Calculations on ReO2 [P42/mnm] with r2SCAN yield a formation energy per atom of -1.5 eV per atom. In experiments on ReO2 (phase not stated), the formation enthalpy is -423 kJ/mol (298 K).

Calculations on ZrMo2N4 [No. 58] with r2SCAN yield a formation energy per atom of -1.1 eV per atom.

With r2SCAN, we obtain for Cu3Ge2 [No. 62] a formation energy per atom of 0.1 eV per atom.

Calculations on Cu2ZnI4 [No. 63] with r2SCAN+rVV10 yield a formation energy per atom of -0.4 eV per atom.

With r2SCAN, we obtain for cadmium peroxide (CdO2) [No. 61] a formation energy per atom of -0.7 eV per atom.

With r2SCAN+U, we obtain for CrMoF6 [No. 148] a formation energy per atom of -2.9 eV per atom.

With r2SCAN, we obtain for beta-tungsten disilicide a formation energy per atom of -0.2 eV per atom. In experiments on WSi2 (I4/mmm), the formation enthalpy is -93.5 kJ/mol (298 K).

With PBEsol, we obtain for KHg2F6 [R32] a formation energy per atom of -1.6 eV per atom.

With r2SCANh, we obtain for PrNdW2N6 [No. 146] a formation energy per atom of -1.1 eV per atom.

With r2SCAN, we obtain for Sc3HfTiN5 [No. 160] a formation energy per atom of -2.1 eV per atom.

With HSE06, we obtain for NaLiTe [No. 129] a formation energy per atom of -1.1 eV per atom.

With r2SCAN, we obtain for Ba3Ta4O12 [Im-3m] a formation energy per atom of -3.2 eV per atom.

Calculations on CsKTiMoN4 [No. 29] with r2SCAN yield a formation energy per atom of -0.9 eV per atom.

Calculations on Cs3AgAu3 [Cmcm] with r2SCAN+rVV10 yield a formation energy per atom of -0.2 eV per atom.

Calculations on perovskite barium hafnium sulfide with r2SCAN+rVV10 yield a formation energy per atom of -2.2 eV per atom.

With r2SCAN, we obtain for Li3Hf2TaIr2PtGa2Si [No. 8] a formation energy per atom of -0.8 eV per atom.